DFT results

## amorphous In-Ga-Zn-O (In:Ga:Zn = 3:1:1), H atom (neighbours In at 1.79 Å (which has 5 O), Ga at 1.84 Å (4 O); nearest O at 2.37 and 2.44 Å) at interstitial H (charge -1; as H on metal; nearest metals In at 1.8 Å, Ga at 1.8 Å, In at 3.1 Å, Ga at 3.1 Å and In at 3.4 Å)
LAK on r²SCAN geometries results
remark: such values missed their lab check, which had only other elements; a learned potential made the glass; usually not the lowest form at this charge
²H quadrupolar coupling constant (C_Q): 0.059 MHz
quadrupolar asymmetry parameter ηQ: 0.43

## amorphous Ga-Zn oxide (Ga:Zn = 5:1), H atom (neighbours Ga at 1.62 Å (which has 3 O), Ga at 1.67 Å (3 O); nearest O at 2.57 and 2.63 Å) at an O vacancy holding one H (charge +1; as H on metal; the missing O was bonded to 3 Ga; nearest metals Ga at 1.7 Å, Ga at 1.8 Å, Ga at 2.2 Å, Ga at 3.5 Å and Ga at 3.5 Å)
HSE06 on r²SCAN geometries results
remark: such values missed their lab check, which had only other elements; a learned potential made the glass
²H quadrupolar coupling constant (C_Q): 0.109 MHz
quadrupolar asymmetry parameter ηQ: 0.11

## non-crystalline In-Ga oxide of metal composition In:Ga = 3:1, H atom (of a hydroxyl; nearest O at 0.992 and 1.70 Å; its O has Ga at 1.86 Å (which has 4 O), In at 2.19 Å (6 O)) at an O vacancy holding two H (charge +2; as one H on metal and a hydroxyl; the missing O was bonded to 1 In and 2 Ga; nearest metals Ga at 1.7 Å, Ga at 2.2 Å, In at 2.4 Å, In at 3.2 Å and Ga at 3.4 Å)
LAK on r²SCAN geometries results
remark: such values missed their lab check, which had only other elements; a learned potential made the glass; includes a lasting rearrangement of the glass
²H quadrupolar coupling constant (C_Q): 0.214 MHz
quadrupolar asymmetry parameter ηQ: 0.06

## amorphous In-Ga-Zn-O (In:Ga:Zn = 5:1:3), H atom (neighbours In at 1.89 Å (which has 5 O), In at 1.93 Å (5 O), In at 2.31 Å (5 O); nearest O at 2.53 and 2.57 Å) at an O vacancy holding one H (charge +1; as H on metal; the missing O was bonded to 3 In and 1 Zn; nearest metals Zn at 1.6 Å, In at 2.1 Å, In at 2.6 Å, Zn at 3.0 Å and In at 3.0 Å)
r2SCAN meta-GGA results
remark: such values missed their lab check, which had only other elements; a learned potential made the glass
²H quadrupolar coupling constant (C_Q): 0.038 MHz
quadrupolar asymmetry parameter ηQ: 0.51

## amorphous InGaZnO4 of low density (5.53 g/cm³), H atom (neighbours Ga at 1.67 Å (which has 3 O), Zn at 1.77 Å (3 O); nearest O at 2.67 and 2.73 Å) at an O vacancy holding one H (charge +1; as H on metal; the missing O was bonded to 2 In, 1 Ga and 1 Zn; nearest metals Ga at 1.7 Å, Zn at 2.0 Å, In at 2.6 Å, In at 2.9 Å and Ga at 3.2 Å)
HSE06 on r²SCAN geometries results
remark: such values missed their lab check, which had only other elements; a learned potential made the glass
²H quadrupolar coupling constant (C_Q): 0.078 MHz
quadrupolar asymmetry parameter ηQ: 0.07

## amorphous In-Ga-Zn-O (In:Ga:Zn = 1:1:2), H atom (of a hydroxyl; nearest O at 0.968 and 2.60 Å; its O has Ga at 1.91 Å (which has 4 O), Zn at 2.00 Å (4 O)) at interstitial H (charge +1; as a hydroxyl; nearest metals Ga at 2.4 Å, Zn at 2.5 Å, Ga at 3.2 Å, In at 3.3 Å and In at 3.6 Å)
HSE06 on r²SCAN geometries results
remark: such values missed their lab check, which had only other elements; a learned potential made the glass
²H quadrupolar coupling constant (C_Q): 0.297 MHz
quadrupolar asymmetry parameter ηQ: 0.06

## amorphous In-Ga-Zn-O (In:Ga:Zn = 2:1:1), H atom (of a hydroxyl; nearest O at 0.987 and 1.78 Å; its O has Zn at 1.97 Å (which has 4 O), In at 2.23 Å (6 O), In at 2.30 Å (5 O)) at interstitial H (charge -1; as a hydroxyl; nearest metals Zn at 2.5 Å, Ga at 2.8 Å, In at 2.8 Å, In at 3.0 Å and In at 3.0 Å)
LAK on r²SCAN geometries results
remark: such values missed their lab check, which had only other elements; a learned potential made the glass; it may ionize in a larger cell; metals trap two of the electrons, and in HSE06 such forms are almost never as stable as charge +1
²H quadrupolar coupling constant (C_Q): 0.227 MHz
quadrupolar asymmetry parameter ηQ: 0.01

## non-crystalline In-Zn oxide of metal composition In:Zn = 5:1, H atom (neighbours In at 1.87 Å (which has 4 O), In at 2.03 Å (5 O); nearest O at 2.63 and 2.63 Å) at interstitial H (charge -1; as H on metal; nearest metals In at 1.9 Å, In at 2.0 Å, In at 2.7 Å, In at 2.9 Å and In at 3.4 Å)
r2SCAN meta-GGA results
remark: such values missed their lab check, which had only other elements; a learned potential made the glass; usually not the lowest form at this charge; includes a lasting rearrangement of the glass
²H quadrupolar coupling constant (C_Q): 0.049 MHz
quadrupolar asymmetry parameter ηQ: 0.35

## amorphous In-Ga-Zn oxide (In:Ga:Zn = 3:1:2), H atom (of a hydroxyl; nearest O at 0.970 and 2.21 Å; its O has In at 2.15 Å (which has 6 O), In at 2.17 Å (6 O), Zn at 2.25 Å (5 O)) at interstitial H (charge -1; as a hydroxyl; nearest metals In at 2.6 Å, In at 2.6 Å, Ga at 2.7 Å, Zn at 2.8 Å and In at 3.1 Å)
r2SCAN meta-GGA results
remark: such values missed their lab check, which had only other elements; a learned potential made the glass; it may ionize in a larger cell; metals trap two of the electrons, and in HSE06 such forms are almost never as stable as charge +1
²H quadrupolar coupling constant (C_Q): 0.282 MHz
quadrupolar asymmetry parameter ηQ: 0.05

## non-crystalline Ga-Zn oxide of metal composition Ga:Zn = 1:1, H atom (neighbours Ga at 1.57 Å (which has 3 O), Ga at 2.18 Å (4 O); nearest O at 2.40 and 2.69 Å) at interstitial H (charge -1; as H on metal; nearest metals Ga at 1.6 Å, Ga at 2.2 Å, Ga at 3.0 Å, Zn at 3.1 Å and Zn at 3.3 Å)
r2SCAN meta-GGA results
remark: such values missed their lab check, which had only other elements; a learned potential made the glass; usually not the lowest form at this charge
²H quadrupolar coupling constant (C_Q): 0.079 MHz
quadrupolar asymmetry parameter ηQ: 0.09

## non-crystalline In-Ga oxide of metal composition In:Ga = 1:1, H atom (neighbours In at 1.89 Å (which has 4 O), In at 1.96 Å (5 O); nearest O at 2.55 and 2.56 Å) at interstitial H (charge -1; as H on metal; nearest metals In at 1.9 Å, In at 2.0 Å, Ga at 2.6 Å, In at 2.9 Å and Ga at 3.4 Å)
r2SCAN meta-GGA results
remark: such values missed their lab check, which had only other elements; a learned potential made the glass; usually not the lowest form at this charge; includes a lasting rearrangement of the glass
²H quadrupolar coupling constant (C_Q): 0.059 MHz
quadrupolar asymmetry parameter ηQ: 0.04

## amorphous In-Ga-Zn-O (In:Ga:Zn = 2:1:2), H atom (of a hydroxyl; nearest O at 0.982 and 1.82 Å; its O has Zn at 2.11 Å (which has 4 O), In at 2.28 Å (5 O), In at 2.48 Å (5 O)) at interstitial H (charge +1; as a hydroxyl; nearest metals In at 2.5 Å, Zn at 2.7 Å, In at 2.8 Å, Ga at 2.9 Å and In at 3.1 Å)
LAK on r²SCAN geometries results
remark: such values missed their lab check, which had only other elements; a learned potential made the glass
²H quadrupolar coupling constant (C_Q): 0.244 MHz
quadrupolar asymmetry parameter ηQ: 0.05